Calculated properties

Compound & Symmetry & Theory & Absorption of a small sphere in water (400 to 700 nm) [μm²/μm³] & Absorption of a small sphere in water (700 to 1350 nm) [μm²/μm³] \\
\hline
Ag$_4$Ge$_2$Sc$_3$Si$_2$ & Immm, No. 71 & r²SCAN & 12 & 4.8 \\
Sc3Zn3O & Fd-3m & r²SCAN & 20 & 4.6 \\
In$_4$PdPtY$_2$ & Amm2, No. 38 & r²SCAN & 17 & 5.5 \\
GaRh$_3$Sc$_4$ & P4/mmm, No. 123 & r²SCAN & 20 & 5.6 \\
In$_8$Pd$_3$Sr$_3$ & Immm, No. 71 & r²SCAN & 16 & 4.6 \\
Ta2CTe2 & P-3m1 & r2SCAN+rVV10 & 12 & 4.4 \\
AgGa$_3$Mg & P2$_1$/m, No. 11 & r²SCAN & 7.5 & 2.4 \\
Ru$_2$SnTa & I4/mmm, No. 139 & r²SCAN & 4.1 & 3.4 \\
Ba2AuBi5 & I4mm & r2SCAN+rVV10 & 22 & 4.9 \\
Cu$_4$Ge$_2$Sr & Cmmm, No. 65 & r²SCAN & 23 & 7.6 \\
Sc$_3$Si$_3$Zr$_2$ & P6$_3$/mcm, No. 193 & r²SCAN & 16 & 5.0 \\
B$_2$Mg$_3$Rh$_5$ & P4/mbm, No. 127 & r²SCAN & 21 & 6.0 \\
FeMn & P4/mmm, No. 123 & r²SCAN & 9.8 & 3.7 \\
Ir$_2$TiV & P4/mmm, No. 123 & r²SCAN & 7.8 & 4.7 \\
Co$_2$NiSc$_3$ & P4/mmm, No. 123 & r²SCAN & 14 & 7.9 \\
Bi$_2$CaPd$_5$ & I4/mmm, No. 139 & r²SCAN & 19 & 4.9 \\
Mg3Si2 & C2/c & r²SCAN & 7.1 & 3.9 \\
Pd$_8$SiTe$_2$ & C2/m, No. 12 & r²SCAN & 19 & 5.5 \\
MgPd$_5$Si & P4/mmm, No. 123 & r²SCAN & 16 & 5.7 \\
CaPt2Si & Pnma & r²SCAN & 17 & 6.4 \\
PdPt2Zn3 & P4/mmm & r²SCAN & 22 & 5.7 \\
FeMn$_2$V & F$\bar{4}$3m, No. 216 & r²SCAN & 13 & 7.7 \\
Sc3Cu2Ga & P4/mmm & r²SCAN & 19 & 7.8 \\
Pd$_3$Zr$_2$ & I4/mmm, No. 139 & r²SCAN & 13 & 8.2 \\
C$_2$GaHf$_4$Sn & P$\bar{6}$m2, No. 187 & r²SCAN & 15 & 5.3 \\
Mo$_6$Ta$_5$Ti & Immm, No. 71 & r²SCAN & 14 & 4.1 \\
CNiZr$_2$ & Cmcm, No. 63 & r²SCAN & 14 & 5.7 \\
Pd5Pt6Ga & Immm & r²SCAN & 14 & 2.6 \\
TaNbW2 & F-43m & r²SCAN & 12 & 4.9 \\
ordered Sr$_{0.5}$Ca$_{0.5}$SnP & P4mm, No. 99 & r2SCAN+rVV10 & 21 & 11 \\
AgCaSi$_3$Sr & Fmmm, No. 69 & r²SCAN & 9.9 & 6.0 \\
GePd$_3$Si$_2$Ti$_3$ & P$\bar{6}$2m, No. 189 & r²SCAN & 15 & 3.9 \\